Computed values

- monoclinic ZrO₂, cobalt substituting for zirconium (CoZr), charge 0, spin 5/2, about C1 symmetry, nucleus: Co with 6 O at 1.84 to 2.15 Å, part of the defect and with the most spin: DD-PBE0 on HSE06 geometries (remark: not checked against measurements) e²Qq/h (⁵⁹Co) 150 MHz
- anatase TiO₂, cobalt substituting for titanium (CoTi), charge -2, spin 3/2, about C2 symmetry, nucleus: Co with 6 O at 2.02 to 2.13 Å, part of the defect and with the most spin: PBEsol on HSE06 geometries (remark: not checked against measurements; another electronic state than HSE06's) e²Qq/h (⁵⁹Co) 77.3 MHz